At the LDA level, a neutral Y-on-Ir antisite in MgYIr4 in F-43m (24-atom cell, from the pure elements) (remark: doubtful: it includes the strain energy of another functional's geometry) shows a defect formation energy of 0.4 eV.
According to PBEsol, Sn(Pb)^0 (site 2 of 4) in SnPb2S2Te in P3m1, no. 156 (36-atom supercell, referenced to the pure elements) has a defect formation energy of 0.1 eV.
According to PBEsol, Li(Nb)^0 in NbLiTe2 in P63/mmc, no. 194 (32-atom supercell, referenced to the pure elements) (remark: doubtful) has a defect formation energy of 1.3 eV.
According to LDA, a neutral N vacancy in Ba4SrB3N6 in Im-3m (28-atom cell, from the pure elements) has a defect formation energy of 4.5 eV.
According to PET-OMAD-S (machine-learned potential), Se(Ga)^0 in a sheet of GaNi5Se2 (32-atom supercell, referenced to the pure elements) has a defect formation energy of 1.5 eV.
At the PBEsol level, a neutral Mn vacancy in Mn2AuN in R-3m (28-atom cell, from the pure elements) shows a defect formation energy of 0.9 eV.
At the MACE-MPA-0 (machine-learned potential) level, V(Ga)^0 in Ga2Au2Ba in I4/mmm, no. 139 (25-atom supercell, referenced to the pure elements) shows a defect formation energy of 0.8 eV.
According to HSE06, a neutral Ge interstitial in LaCoIrGe2 in I-4m2 (25-atom cell, from the pure elements) (remark: doubtful: it includes the strain energy of another functional's geometry) has a defect formation energy of 3.4 eV.
At the HSE06 level, Ar(i)^0 in skutterudite RhP3 (supercell of 32 atoms, under rhodium-rich conditions) (remark: doubtful: it includes the strain energy of another functional's geometry) shows a defect formation energy of 1.4 eV.
According to HSE06, V(N)^0 (next to 6 Zr) in Ti3Zr4N7 in P-1, no. 2 (28-atom supercell, referenced to the pure elements) (remark: doubtful: it includes the strain energy of another functional's geometry) has a defect formation energy of 3.3 eV.
According to PBEsol, V(Zn)^0 (site 1 of 4) in Zn4CdMg3O8 in P3m1, no. 156 (48-atom supercell, referenced to the pure elements) has a defect formation energy of 5.5 eV.
At the r²SCAN level, Fe(Ir)^0 (site 3 of 7) in Ir13Fe3 in Amm2, no. 38 (supercell of 32 atoms, under iridium-rich conditions) shows a defect formation energy of 0.0 eV.
According to HSE06, a neutral Al-on-In antisite in InAl4P5 in I-4m2 (50-atom cell, from the pure elements) (remark: doubtful: it includes the strain energy of another functional's geometry) has a defect formation energy of -0.9 eV.
At the PBEsol level, a neutral Al-on-Ge antisite in CaAl3Ge in P1 (25-atom cell, from the pure elements) shows a defect formation energy of 0.4 eV.
At the PET-OMat-S (machine-learned potential) level, V(W)^0 (site 1 of 2) in Co12W2NbTa in P3m1, no. 156 (48-atom supercell, referenced to the pure elements) shows a defect formation energy of 3.7 eV.
At the rVV10 level, a neutral Mg interstitial in Mg3CdSn2O6 in Pm (24-atom cell, from the pure elements) shows a defect formation energy of -1.1 eV.
According to r²SCAN, V(Zn)^0 (site 1 of 2) in Zn3Cu2 in Fdd2, no. 43 (supercell of 30 atoms, under zinc-rich conditions) (remark: doubtful) has a defect formation energy of 0.6 eV.
According to SOGGA, Pt(i)^0 in PtScGe in Pnma, no. 62 (24-atom supercell, referenced to the pure elements) (remark: doubtful: it includes the strain energy of another functional's geometry) has a defect formation energy of 1.3 eV.
At the HSE06 level, Sc(La)^0 in Sc2LaO4 in Fd-3m, no. 227 (56-atom supercell, referenced to the pure elements) (remark: doubtful: it includes the strain energy of another functional's geometry) shows a defect formation energy of -0.1 eV.
At the r²SCAN level, V(Mg)^0 in Ir4Mg2SrSi4 in I-42m, no. 121 (33-atom supercell, referenced to the pure elements) (remark: doubtful: it includes the strain energy of another functional's geometry) shows a defect formation energy of 2.0 eV.
At the BEEF-vdW level, Cu(Zn)^0 (site 1 of 3) in Zn5Cu4Ta in P4/mmm, no. 123 (40-atom supercell, referenced to the pure elements) (remark: doubtful: it includes the strain energy of another functional's geometry) shows a defect formation energy of 0.0 eV.
At the vdW-DF-cx level, V(Al)^0 (site 1 of 2) in AlInScN3 in P3m1, no. 156 (36-atom supercell, referenced to the pure elements) (remark: doubtful: it includes the strain energy of another functional's geometry) shows a defect formation energy of 8.8 eV.
At the PBEsol level, a neutral B interstitial in Sr2MnFeO6 in P4/mmm (40-atom cell, from the pure elements) shows a defect formation energy of -1.4 eV.
At the MS-PBEl level, a neutral Co vacancy in ZrCoZn4 in Pmma (24-atom cell, from the pure elements) (remark: doubtful: it includes the strain energy of another functional's geometry) shows a defect formation energy of 0.0 eV.
According to PBEsol, a neutral H interstitial in InCrO3 in R-3 (40-atom cell, from the pure elements) has a defect formation energy of 1.5 eV.
At the r2SCAN+SOC level, a neutral La vacancy in LaCu4AsP2 in P4/nmm (32-atom cell, from the pure elements) (remark: doubtful: it includes the strain energy of another functional's geometry) shows a defect formation energy of 3.8 eV.
According to r²SCAN, a neutral Co vacancy (next to 7 Co, 1 Cu and 4 Ni) in Co6Ni3Cu in Amm2 (30-atom cell, from the pure elements) has a defect formation energy of 1.7 eV.
At the PBEsol level, V(S)^0 in Sn2Co3S2 in R-3m, no. 166 (28-atom supercell, referenced to the pure elements) shows a defect formation energy of 2.6 eV.
At the GAM level, V(Ru)^0 in PdRuZr4 in P4/mmm, no. 123 (24-atom supercell, referenced to the pure elements) shows a defect formation energy of 2.9 eV.
According to HSE06, V(Ga)^0 (8-fold site) in Ga9Cu2Ca3 in C2/m, no. 12 (28-atom supercell, referenced to the pure elements) (remark: doubtful: it includes the strain energy of another functional's geometry) has a defect formation energy of 1.3 eV.
According to SevenNet-l3i5+D3(BJ) (machine-learned potential), Li(Ca)^0 in Ca2LiNSe in P4/mmm, no. 123 (40-atom supercell, referenced to the pure elements) has a defect formation energy of 1.2 eV.
At the r2SCAN+SOC level, a neutral Sn vacancy in Pd5AgSn3 in P63/mcm (36-atom cell, from the pure elements) (remark: doubtful: it includes the strain energy of another functional's geometry) shows a defect formation energy of 1.6 eV.